Ba1 F4 Zn1 (Cmc21) by SCAN => calculated Eg (direct) 5.35 eV